| Crystal | Space group | System | Functional | Remark | Result |
|---|---|---|---|---|---|
| Mg$_2$Sc$_3$Pd$_4$ | P$\bar{3}$m1 | - | rev-vdW-DF2 | doubtful: it includes the strain energy of another functional's geometry | ΔH$_f$ -0.72 eV per atom |
| cubic perovskite BaNbO$_3$ | Pm$\bar{3}$m | - | LDA | - | density of states within about 0.4 eV of the Fermi energy 0.245 states/eV per atom |
| Ga$_5$AlAs$_5$Sb | Cm | neutral Li interstitial (Li$_{i}$), cell size N$_{atoms}$ = 36 | r2SCAN | - | displacement d$_{max}$ of the most displaced host atom 0.093 angstrom |
| MnCoGe | P6$_3$/mmc | W replacing Ge (W$_{Ge}$), substituted fraction x = 1/12 | PBEsol | - | ΔE$_{sub}$ 1.53 eV |
| Sc8CN3 | R-3m | Ta substituting for Sc (next to 3 N), 1 in 16 | r2SCAN | - | cell length a 6.480 angstrom; lattice constant c 15.98 angstrom; ⟨d$_{NN}$⟩ (dopant site, 3-fold coordination) 2.171 angstrom; change in average atomic volume -1.714 % |
| Ru$_5$Pt$_4$(110) | I4/mmm | thickness t = 11.5 Å | HISS | - | density of states within about 0.2 eV of the Fermi energy 0.668 states/eV per atom |
| YbHg$_3$(10$\bar{1}$0) | P6$_3$/mmc | thickness t = 11.2 Å | r2SCAN | 4f levels left out | calculated band-gap energy 0.00 eV |
| ScIrGa | Pnma | - | r2SCAN | - | volume 16.9 Å³/atom |
| W$_2$Mo$_3$S$_4$Se$_6$ | Cm | neutral S on the Se site (S$_{Se}$) (site 6 of 6), cell size N$_{atoms}$ = 30 | r2SCAN+D3(BJ) | - | mean outward relaxation of the nearest neighbours around the defect -0.007 angstrom; displacement d$_{max}$ of the most displaced host atom 0.048 angstrom |
| MoPtPdNi(110) | P4mm | thickness t = 7.7 Å | HSE06 | - | density of states within about 0.2 eV of the Fermi energy 0.630 states/eV per atom |
| PtNiSi | P4/nmm | - | BEEF-vdW | - | density of states within about 0.4 eV of the Fermi energy 0.201 states/eV per atom |
| CsBi2Br7 | P-1 | Pb substituting for Bi (site 2 of 2), 1 in 8 | MS0 | - | total magnetization of the cell 1.006 Bohr magnetons; maximum site-projected spin moment 0.177 Bohr magnetons |
| ScHf$_2$Ir$_9$ | P4/mmm | neutral Hf vacancy (V$_{Hf}$), pure-element reservoirs, 24-atom supercell | rMS-RPBEl | doubtful: it includes the strain energy of another functional's geometry | formation energy E$_f$ 6.44 eV |
| YScCu$_2$ | P4/mmm | - | HSE06 | - | density of states within about 0.2 eV of the Fermi energy 0.500 states/eV per atom; average band velocity magnitude at E$_F$ 5.544 10⁵ m/s |
| Cd$_5$ZnS$_5$Se | Cm | neutral Cd vacancy (V$_{Cd}$) (site 2 of 5), pure-element reservoirs, 36-atom supercell | PBEsol | - | formation energy E$_f$ 3.85 eV |
| Sc$_4$PtCu$_2$Ga(10$\bar{1}$0) | R$\bar{3}$m | thickness t = 6.6 Å | rev-vdW-DF2 | - | density of states within about 0.2 eV of the Fermi energy 0.763 states/eV per atom |